First-principles data

Mn₂RhAu [Pmmm] | r2SCAN meta-GGA | resistivity times mean free path along worst axis: 41.3 ×10⁻¹⁶ Ω m²
Mg3Pd4As [R-3m] | r2SCAN meta-GGA | unscreened plasma energy of free electrons: 4.66 eV | least unscreened plasma energy over polarisations: 3.77 eV | lowest plasmon: 15.38 eV | plasmonic quality −ε1/ε2 at 633 nm: 0.30 | sunlight absorbed by an opaque piece: 38 % | daylight through a 10 nm film: 34 %